{"compound": "Ni(cyclo[C(CHCH3)CHCHCHCH]) adsorbed on Ni-terminated δ-Ni2Si(100) (axes b < a < c)", "method": "rev-vdW-DF2", "shortest Ni–Si bond length between adsorbate and surface [Å]": 2.28, "shortest adsorbate-surface Ni-Ni bond length [Å]": 2.42, "shortest C–Ni bond length between adsorbate and surface [Å]": 2.04, "longest intra-adsorbate C-C bond length [Å]": 1.51, "r_max(Ni–C), adsorbate-internal bonds [Å]": 2.10}
{"compound": "Ni(CO)3 adsorbed on the Ni/Si termination of NiSi(111)", "method": "rev-vdW-DF2", "remark": "some starts fell apart, so it may be short-lived", "shortest Ni–Si bond length between adsorbate and surface [Å]": 2.35, "shortest adsorbate-surface Ni-Ni bond length [Å]": 2.52, "shortest C–Si bond length between adsorbate and surface [Å]": 2.01, "shortest C–Ni bond length between adsorbate and surface [Å]": 1.85, "r_max(Ni–C), adsorbate-internal bonds [Å]": 2.10, "r_max(C–O), adsorbate-internal bonds [Å]": 1.18}
{"compound": "Ni(CH3NC(CH2)NCH3) on the Si-terminated NiSi2(111) surface", "method": "rev-vdW-DF2", "remark": "some starts fell apart, so it may be short-lived", "shortest Ni–Si bond length between adsorbate and surface [Å]": 2.27, "shortest adsorbate-surface Ni-Ni bond length [Å]": 2.62, "shortest C–Si bond length between adsorbate and surface [Å]": 2.06, "shortest N–Si bond length between adsorbate and surface [Å]": 1.77, "d(C–C) in the adsorbate [Å]": 1.48, "r_max(C–N), adsorbate-internal bonds [Å]": 1.47}